{"formula": "unsupported 6-cation-layer HfO2 (010) slab cleaved from the antipolar Pbca phase", "case": "orientation referred to a 10.0 Å × 5.2 Å × 5.0 Å cell, in-plane strain εxx = εyy = +1.5%, uncovered faces", "xc": "LDA on r2SCAN+rVV10 geometries", "remark": "not checked against measurements; it may have no barrier to the lower form; only metastable", "surface energy (mean of both faces, relative to the equally strained crystal) [J/m²]": 1.89, "energy relative to the bulk monoclinic (P21/c) phase without strain [meV per cation]": 576.5, "magnitude of the difference between its faces' vacuum levels [eV]": 0.00}